First-principles data

Within r2SCAN + T-matrix and Boltzmann transport, Fe on the Si site (FeSi) in 4H-SiC (4H phase, h site of the Si sublattice, -1 charge state, spin moment 5 μ_B, excluding scattering by free carriers, isotropic average) (remark: this method missed its lab check on dopants that give free carriers; the defect's scattering is probably a little low; leaves out scattering by the defect's spin or reorientation) is found to have a threshold defect concentration (lowering the lattice thermal conductivity at 300 K by 10%) of 5.9e+18 cm⁻³ and a threshold defect concentration (lowering the lattice thermal conductivity at 300 K by 50%) of 1.3e+20 cm⁻³. Within PBEsol (partly with r2SCAN force constants) + T-matrix and Boltzmann transport, a substitutional Mn atom (MnSi) in Si-I (neutral defect with 3 unpaired electrons) (remark: the same calculation in r2SCAN missed its lab check; leaves out scattering by the defect's spin or reorientation; rough, as its electronic state depends on the k-points; rough, as an atom is too loosely held to be harmonic) is found to have a threshold defect concentration (lowering the lattice thermal conductivity at 300 K by 10%) of 2.7e+17 cm⁻³ and a threshold defect concentration (lowering the lattice thermal conductivity at 300 K by 50%) of 1.3e+19 cm⁻³.